Calculations on monoclinic SrYAgTe₃ (space group P2₁/m) (at 300 K) with r2SCAN+rVV10 yield a median phonon mean free path for heat conduction of 14 nm, a median group velocity of heat-carrying phonons of 1.6 km/s and a median relaxation time of heat-carrying phonons of 10 ps. With r²SCAN, we obtain for Cu2ZnSnS4 (space group I-42m) a temperature derivative of thermal pressure in the a direction at room temperature of 2.2 MPa/K, a compressive thermal stress along b per unit temperature rise in a fixed cell at room temperature of 2.2 MPa/K and a c-axis thermal pressure coefficient at room temperature of 2.2 MPa/K. Calculations on tetragonal Ir₂ZnB₂ (space group I4/mmm) with PBEsol+SOC yield a ħΩ_p of 2.5 eV, a Fermi velocity vF (rms) of 0.49 ×10⁶ m/s, a logarithmic average phonon frequency ω_log of 17 meV, an Allen–Dynes root-mean-square phonon frequency ω2 of 37 meV, an Eliashberg function moment 2∫ω α²F(ω) dω of 130 meV² and a phonon energy at which the cumulative electron-phonon coupling λ(ω) reaches half its total of 15 meV. With r2SCAN+SOC, we obtain for Bi4GeSe7 (space group P-3m1) (remark: The undoped crystal's own electrons and holes change the coefficient by 10 μV/K or more up to 10¹⁸ per cm³ at 300 K, up to 10¹⁹ at 600 K and up to 10²⁰ at 900 K, and the second set's often at heavier doping and lower temperature too. Those values, of which some even have their sign reversed, hang on the gap, and on giving electrons and holes the same relaxation time. r2SCAN usually makes a gap too narrow. HSE06 gives these bands a gap of 0.23 eV) an undoped electrical conductivity over relaxation time along the a axis at room temperature of 0.069 ×10¹⁸ per Ω m s, an undoped electrical conductivity over relaxation time along the a axis at 600 K of 0.78 ×10¹⁸ per Ω m s, an undoped electrical conductivity over relaxation time along the a axis at 900 K of 2.4 ×10¹⁸ per Ω m s, a σcc/τ at zero doping and T = 300 K of 0.015 ×10¹⁸ per Ω m s, a σcc/τ at zero doping and T = 600 K of 0.14 ×10¹⁸ per Ω m s and a σcc/τ at zero doping and T = 900 K of 0.37 ×10¹⁸ per Ω m s. With HSE06+SOC, we obtain for p-type carriers in orthorhombic TlCu₂TaS₄ (space group Ama2) a thermopower at 900 K for a doping level of 1e+18 cm⁻³ of 768 uV/K, a thermopower at 900 K for a doping level of 1e+19 cm⁻³ of 569 uV/K, a thermopower at 900 K for a doping level of 1e+20 cm⁻³ of 372 uV/K and a thermopower at 900 K for a doping level of 1e+21 cm⁻³ of 180 uV/K. With r²SCAN, we obtain for Zr2N (space group P42/mnm) an electrical resistivity at 300 K of 27 μΩ-cm. Calculations on ZrTiS6 (space group Pm) with r2SCAN and r2SCAN+rVV10 yield a highest polar longitudinal optical phonon frequency of 575 1/cm. Calculations on n-type conduction in cubic Mg₅Pd₁₀Si₁₆ (space group F4̄3m) with HSE06+SOC yield a thermopower at 600 K for a doping level of 1e+18 cm⁻³ of -59 uV/K, a thermopower at 600 K for a doping level of 1e+19 cm⁻³ of -59 uV/K, a thermopower at 600 K for a doping level of 1e+20 cm⁻³ of -60 uV/K and a thermopower at 600 K for a doping level of 1e+21 cm⁻³ of -44 uV/K. With r2SCAN+rVV10, we obtain for rhombohedral AcSI (space group R3̄m) (at 300 K) a median group velocity of heat-carrying phonons along the direction of highest thermal conductivity of 1.2 km/s and a median τph (heat carriers, highest-κ direction) of 21 ps. Calculations on rhombohedral RbUBr₆ (space group R3̄) with r2SCAN+rVV10 yield a root mean square atomic displacement (Rb, ∥ c, 298 K) of 0.187 Å, a root-mean-square displacement of rubidium perpendicular to the c axis at 298 K of 0.272 Å, a root mean square atomic displacement (U, ∥ c, 298 K) of 0.121 Å, a root-mean-square displacement of uranium perpendicular to the c axis at 298 K of 0.143 Å, a root mean square atomic displacement (Br, ∥ c, 298 K) of 0.180 Å and a root-mean-square displacement of bromine perpendicular to the c axis at 298 K of 0.186 Å. With r2SCAN+rVV10 and r2SCAN, we obtain for orthorhombic WMoS₄ (space group Amm2) a Frohlich coupling strength for holes of 0.009, a h⁺ polaron binding energy of 0.38 meV, a hole polaron effective mass of 0.76 m_0 and an averaged LO-phonon energy ELO of 42 meV. With r2SCAN+SOC, we obtain for marcasite-type RuP2 (space group Pnnm) (remark: The undoped crystal's own electrons and holes change the coefficient by 10 μV/K or more up to 10¹⁸ per cm³ at 600 K and up to 10¹⁹ at 900 K, and the second set's often at heavier doping and lower temperature too. Those values hang on the gap, and on giving electrons and holes the same relaxation time. r2SCAN usually makes a gap too narrow. HSE06 gives these bands a gap of 1.05 eV) a S_undoped(300 K) of 414 uV/K, a S_undoped(600 K) of 197 uV/K and a S_undoped(900 K) of 91 uV/K.